cubic CaCd3O4 [No. 221] was studied in DFT (PBEsol) (remark: without LO-TO splitting), where its ω_max(Γ) equals 388 1/cm.

Within MACE-MPA-0 (machine-learned potential), cubic CoSn2 [No. 225] (+0.5% equibiaxial strain in (001)) (remark: without LO-TO splitting) is found to have an ω_max(Γ) of 185 1/cm.